amorphous In-Ga-Zn oxide (In:Ga:Zn = 2:3:1), O atom (bonded to 2 Ga and 1 Zn at 1.84 to 1.90 Å), defect-free, quenched sample 5 by r²SCAN (remark: such values missed their lab check; a learned potential made the glass) => C_Q (e²qQ/h) of ¹⁷O 5.51 MHz, quadrupole asymmetry parameter η 0.77
amorphous multicomponent oxide with In, Ga and Zn cations in a mole ratio of 1:2:1, O atom (bonded to 3 Ga; 3.31 Å from the defect) at an O vacancy with one H 2.3 Å away (charge -1; as H on metal; the missing O was bonded to 1 In, 2 Ga and 1 Zn; the metals nearest to the vacant site are Ga at 1.6 Å, In at 1.7 Å, Ga at 2.5 Å, Zn at 2.6 Å and In at 3.7 Å) by r²SCAN (remark: such values missed their lab check; a learned potential made the glass; metals trap two of the electrons, and in HSE06 such forms are almost never as stable as charge +1) => C_Q (e²qQ/h) of ¹⁷O 5.31 MHz, quadrupole asymmetry parameter η 0.85
a-In-Zn-O (cation ratio In:Zn = 1:2), O atom (bonded to 3 In; 2.86 Å from the defect) at an O vacancy holding two H (charge 0; as two H on metals; the missing O was bonded to 2 In and 2 Zn; nearest metals Zn at 1.9 Å, In at 2.4 Å, Zn at 2.6 Å, In at 2.8 Å and Zn at 3.0 Å) by LAK on r2SCAN geometries (remark: such values missed their lab check; a learned potential made the glass) => C_Q (e²qQ/h) of ¹⁷O 4.61 MHz
a-In-Ga-O (cation ratio In:Ga = 2:1), O atom (bonded to 1 In and 2 Ga; 3.36 Å from the defect) at an O vacancy holding one H (charge -1; as H on metal; the missing O was bonded to 1 In and 2 Ga; nearest metals Ga at 1.7 Å, Ga at 1.9 Å, In at 1.9 Å, In at 3.2 Å and In at 3.3 Å) by r²SCAN (remark: such values missed their lab check; a learned potential made the glass; it may ionize in a larger cell; metals trap two of the electrons, and in HSE06 such forms are almost never as stable as charge +1) => C_Q (e²qQ/h) of ¹⁷O 5.50 MHz, quadrupole asymmetry parameter η 0.61